Within optB88-vdW//rev-vdW-DF2, the reaction NH3* → NH2* + H* on Ru(10-15) precovered with 1.2 dmpd per nm² (1.69 nm² cell, dmpd: 2,4-dimethylpentadienyl) (remark: the same calculation in rev-vdW-DF2 missed its lab check on clean surfaces' barriers) is found to have a forward activation barrier from the adsorbed reactant of 0.98 eV and an activation energy of the reverse reaction from the separately adsorbed products of 1.51 eV.
the reaction Ru(acac)3* → Ru(CH3C(O)CC(CH3)O)(acac)2* + H* on Al-terminated RuAl(100) precovered with 11.2 H per nm² (1.61 nm² cell, acac: acetylacetonate) was studied in optB88-vdW//rev-vdW-DF2 (remark: the same calculation in rev-vdW-DF2 missed its lab check on clean surfaces' barriers; the barrier may be far too high, as the path may not begin at the reactant's lowest pose), where its forward activation barrier from the adsorbed reactant equals 2.56 eV.
Within optB88-vdW//rev-vdW-DF2, the reaction Ir(MeCp)(chd)* → Ir(chd)* + (MeCp)* on Ir(211) precovered with 7.7 CO per nm² (1.82 nm² cell, chd: 1,3-cyclohexadiene) (remark: the same calculation in rev-vdW-DF2 missed its lab check on clean surfaces' barriers; an adsorbate's ring lies on the surface, and has nearly left its metal) is found to have a forward activation barrier from the adsorbed reactant of 0.17 eV.
Within rev-vdW-DF2, the reaction SiH3Br* → SiH3* + Br* on Mo(110) (remark: this method missed its lab check; the path may rise further; it probably has a faster way to split; only an estimate, as no saddle converged) is found to have a forward activation barrier from the adsorbed reactant of 0.13 eV and a transition-state energy relative to the gas-phase reactant of -2.42 eV.
the dissociation of adsorbed Al(CH3)2Cl into adsorbed Al(CH3)Cl and CH3 on I-precovered, Al-terminated θ-CuAl2(001) (6.8 I/nm²) (slab cell with a surface area of 1.46 nm²) was studied in optB88-vdW//rev-vdW-DF2 (remark: the same calculation in rev-vdW-DF2 missed its lab check on clean surfaces' barriers; the saddle has no imaginary mode on a rigid slab; the surface itself rearranges; the layer rearranges into a higher form than its reference, and a lower one may exist), where its forward activation barrier from the adsorbed reactant equals 1.36 eV and its transition-state energy relative to the gas-phase reactant equals 0.66 eV.
the reaction N2* → 2 N* on Al/Cu-terminated η2-CuAl(001) (axes b < c < a) was studied in rev-vdW-DF2 (remark: this method missed its lab check), where its forward activation barrier from the adsorbed reactant equals 1.56 eV and its transition-state energy relative to the gas-phase reactant equals 1.35 eV.
Within r2SCAN+rVV10//rev-vdW-DF2, the decomposition of adsorbed AlCl to Al and Cl adatoms over aluminum-terminated NiAl(100) (remark: the same calculation in rev-vdW-DF2 missed its lab check) is found to have a forward activation barrier from the adsorbed reactant of 0.57 eV and a transition-state energy relative to the gas-phase reactant of -2.50 eV.
the surface reaction CH3CH(CH2)CH3* → CH3C(CH2)CH3* + H* on aluminum-terminated D023-ZrAl3(110) was studied in RPBE//rev-vdW-DF2, where its forward activation barrier from the adsorbed reactant equals 1.18 eV.
the reaction Ni(Me-amd)* → Ni* + Me-amd* on Si-terminated NiSi2(111) precovered with 5.2 Cl per nm² (1.15 nm² cell, Me-amd: N,N'-dimethylacetamidinate) was studied in r2SCAN+rVV10//rev-vdW-DF2 (remark: the same calculation in rev-vdW-DF2 missed its lab check on clean surfaces' barriers), where its forward activation barrier from the adsorbed reactant equals 1.72 eV and its activation energy of the reverse reaction from the separately adsorbed products equals 1.93 eV.
CH2CCH2* → CH2CCH* + H* on the Mo/Si-terminated (110) surface of tetragonal MoSi2 was studied in optB88-vdW//rev-vdW-DF2 (remark: the same calculation in rev-vdW-DF2 missed its lab check), where its forward activation barrier from the adsorbed reactant equals 0.61 eV and its transition-state energy relative to the gas-phase reactant equals -1.71 eV.
the reaction TaCp(NH)(CO)* → TaCp(NH)* + CO* on N-terminated ε-TaN(10-11) was studied in RPBE//rev-vdW-DF2, where its forward activation barrier from the adsorbed reactant equals 1.06 eV.
Within r2SCAN+rVV10//rev-vdW-DF2, the decomposition of surface-bound RhCl(PF3)2 to surface-bound Rh(PF3)2 and chlorine adatom on Rh(100) (remark: the same calculation in rev-vdW-DF2 missed its lab check; a bond is so stretched that an adsorbate may be little more than its pieces; it probably has a faster way to split) is found to have a forward activation barrier from the adsorbed reactant of 0.23 eV.
Within r2SCAN+rVV10//rev-vdW-DF2, the reaction H2* → 2 H* on Co/Si-terminated CoSi(100) precovered with 17.9 H per nm² (slab cell with a surface area of 1.17 nm²) (remark: the same calculation in rev-vdW-DF2 missed its lab check on clean surfaces' barriers; getting through the layer probably has a higher barrier; the slab's lower magnetic state isn't used; the top lies below the separated reactants or products) is found to have a forward activation barrier from the adsorbed reactant of -0.02 eV, an activation energy of the reverse reaction from the separately adsorbed products of 0.12 eV and a transition-state energy relative to the gas-phase reactant of -0.08 eV.
Hf(NH2)I4* dissociation into HfI4* and NH2* on the Hf/N-terminated HfN(100) surface was studied in r2SCAN+rVV10//rev-vdW-DF2 (remark: the same calculation in rev-vdW-DF2 missed its lab check), where its forward activation barrier from the adsorbed reactant equals 1.08 eV.
Within r2SCAN+rVV10//rev-vdW-DF2, the reaction SiH2I2* → SiHI2* + H* on Si-terminated C54-TiSi2(111) precovered with 10.3 Cl per nm² (1.36 nm² cell) (remark: the same calculation in rev-vdW-DF2 missed its lab check on clean surfaces' barriers; the surface itself rearranges; the layer rearranges into a lower form than its reference; the layer has a lower arrangement that the search missed; counts from the reactant's rearranged layer; may include a further rebuilding of the surface; the barrier may be too low, as DFT didn't follow the whole path) is found to have a forward activation barrier from the adsorbed reactant of 1.64 eV.
Within optB88-vdW//rev-vdW-DF2, the reaction Sc(CH3)Cp2* → ScCp2* + CH3* on Al/Sc-terminated Al3Sc(111) (remark: the same calculation in rev-vdW-DF2 missed its lab check; an adsorbate's ring lies on the surface, and has nearly left its metal) is found to have a forward activation barrier from the adsorbed reactant of 0.25 eV.
Within RPBE//rev-vdW-DF2, the reaction NiCp(NO)* → Ni(cyclo[CCHCHCHCH])(NO)* + H* on Ni-terminated δ-Ni2Si(100) (axes b < a < c) (remark: an adsorbate's ring lies on the surface, and has nearly left its metal) is found to have a forward activation barrier from the adsorbed reactant of 1.22 eV.
SiIOC(CH3)(CHC(CH3)(O))* → acac* + SiI* over NiSi(010), Ni/Si termination, axes b < a < c (acac: acetylacetonate) was studied in r2SCAN+rVV10//rev-vdW-DF2 (remark: the same calculation in rev-vdW-DF2 missed its lab check), where its forward activation barrier from the adsorbed reactant equals 0.05 eV.